First-principles data

Ge₂Bi₂Te₅ (No. 8), +0.8% (100) biaxial strain by HSE06 → calculated VBM–CBM gap 0.41 eV
Ti₃RuZn₂ (No. 123), ε = +3% along [001], all other strain components zero by GGA-PBEsol → calculated VBM–CBM gap 0.00 eV
CuRhAl₄ (No. 65) by WC → calculated VBM–CBM gap 0.00 eV
AgCu₂O₄ (No. 74), -1.5% (010) biaxial strain by LDA → calculated VBM–CBM gap 0.00 eV
COS (No. 160) by HSE06+D3 → calculated VBM–CBM gap 6.18 eV
Ti6PdSe2 (P-62m) by HSE06 → calculated VBM–CBM gap 0.00 eV
CaC₂ (No. 139) by GW (G₀W₀@PBE) → calculated VBM–CBM gap 2.99 eV
Ru3Ni2Cu (P3m1) by GGA-PBEsol → calculated VBM–CBM gap 0.00 eV
La₂RhIn₈ (No. 123), applied [001]–[110] shear of +0.75% by GGA-PBEsol → calculated VBM–CBM gap 0.00 eV
ordered Cd₀.₇₅Hg₀.₂₅S₀.₂₅Te₀.₇₅ (No. 160), using the Pb₃HgSTe₃ cell parameters by HSEsol (remark: doubtful: a control may not isolate what it is meant to, or may not be quite as described) → calculated VBM–CBM gap 0.00 eV
C₆H₁₆Al₂Cl₄N₂ (No. 2), under 0.5 GPa by HSE06+D3(BJ) → calculated VBM–CBM gap 7.02 eV
Ni₄Co₂AuIn₃ (No. 6), -0.75% (001) biaxial strain by HSE06 → calculated VBM–CBM gap 0.00 eV
ordered PbS₀.₅Se₀.₅, free-standing 2D crystal by GGA-PBEsol → calculated VBM–CBM gap 1.24 eV
KAg₃ZnC₆N₆ (No. 149) by GGA-PBEsol (remark: doubtful: it relaxed to a cell whose proportions differ from the given one's by over 8%) → calculated VBM–CBM gap 2.12 eV
C₆H₇N₃O₃ (No. 14), +1.6% biaxial (001) strain at constant perpendicular cell length by LDA → calculated VBM–CBM gap 3.03 eV
Nb3VO10 (Pm) by LDA → calculated VBM–CBM gap 1.62 eV
Sr₂RuMnO₆ (No. 124) by HSE06 → calculated VBM–CBM gap 0.00 eV
KAlSnPbO₆ (No. 146) by HSE06 → calculated VBM–CBM gap 1.63 eV
In₂B₂N₃P (No. 44) by HSE06 → calculated VBM–CBM gap 0.97 eV
ordered Cs₀.₂₅K₀.₂₅Na₀.₅MgP (No. 107) by HSE06 → calculated VBM–CBM gap 1.92 eV
2H-WS2 (P63/mmc), +2.4% shear strain between [1-100] and [0001] by DD-r2SCANH → calculated VBM–CBM gap 1.66 eV [expt.: unstrained WS2 (P63/mmc): band gap = 1.35 eV (indirect, bulk)]
La₂ScGaO₆ (No. 12) by evGW0@r2SCAN → calculated VBM–CBM gap 6.00 eV
Zr₂Zn₃Ga (No. 69) by GGA-PBEsol → calculated VBM–CBM gap 0.00 eV
Nb₆FeSb₂ (No. 189), using the Nb₆FeBi₂ cell parameters by LDA → calculated VBM–CBM gap 0.00 eV